DFT results

1. discandium carbide in P-3m1, point defect Ca_Sc, 1/18 substitution: rSCAN (remark: doubtful: it includes the strain energy of another functional's geometry) ΔE_sub 1.30 eV